HSE06 predicts that MnHf₃O (No. 221) has a min. optical phonon freq. at Γ (imag. as negative) of 120.5 cm-1. PET-OMat-S (machine-learned potential) gives PdFeRe (No. 156) (lattice fixed to that of ReFeNi) a min. optical phonon freq. at Γ (imag. as negative) of 97.08 cm-1. HSE03 predicts that In₂SiS (No. 166) has a min. optical phonon freq. at Γ (imag. as negative) of 67.35 cm-1. rVV10 predicts that silicon ditelluride (SiTe₂) (No. 72) has a min. optical phonon freq. at Γ (imag. as negative) of 46.49 cm-1. r2SCAN predicts that Li₅PO (No. 123) (remark: doubtful: two programs disagree under PBEsol) has a min. optical phonon freq. at Γ (imag. as negative) of 110.3 cm-1. PBEsol gives Au₂VNb₂ (No. 139) a min. optical phonon freq. at Γ (imag. as negative) of 92.27 cm-1, a phonon-induced electrical resistivity parallel to the basal plane at 300 K of 32.07 uOhm cm, a c-axis ρe-ph at 300 K of 51.97 uOhm cm, an electron-phonon coupling constant λ of 0.592 and a mean free path le of conduction electrons at 300 K of 3.464 nm. PET-OMat-S (machine-learned potential) predicts that TaLi₃Se₄ (No. 215) has a min. optical phonon freq. at Γ (imag. as negative) of 53.58 cm-1, a direction-averaged lattice contribution to the thermal conductivity at 300 K of 2.351 W/(m K) and a direction-averaged lattice contribution to the thermal conductivity at 300 K with every element isotopically pure of 2.386 W/(m K). HSE06 gives VTlK₂Se₄ (No. 121) (-1% uniaxial strain parallel to [001]) a min. optical phonon freq. at Γ (imag. as negative) of 41.01 cm-1. vdW-DF3-opt1 gives TlSe-type In₀.₅Ga₀.₅Te ((110)-plane biaxial strain: +2%) (remark: doubtful) a min. optical phonon freq. at Γ (imag. as negative) of -32.77 cm-1. PBEsol gives Ge7Si (Cm) a min. optical phonon freq. at Γ (imag. as negative) of 59.86 cm-1. HISS gives C40 vanadium disilicide (No. 181) a min. optical phonon freq. at Γ (imag. as negative) of 170.8 cm-1. PBEsol gives CdAgLaSb₂ (No. 156) (shear strain of +4.5% between the [112̄0] and [11̄00] directions) a min. optical phonon freq. at Γ (imag. as negative) of 41.91 cm-1.